Computed values

HfZrTiN₃ (space group P3m1), neutral hafnium on the titanium site, 24-atom host supercell by LDA => density of states within about 0.4 eV of the Fermi level 0.329 states/eV per atom
InGa₂P₂Sb (space group P3m1) by GGA-PBEsol (remark: doubtful) => density of states within about 0.4 eV of the Fermi level 0.150 states/eV per atom
W₃MoSi₈ (space group Pmmm), aluminum on the silicon site (next to 1 Mo, 5 Si and 4 W), substitution level 1/16 by GGA-PBE => density of states within about 0.4 eV of the Fermi level 0.180 states/eV per atom
Sn3PbC2Ge2 (space group R3m) by GGA-PBEsol => density of states within about 0.4 eV of the Fermi level 0.343 states/eV per atom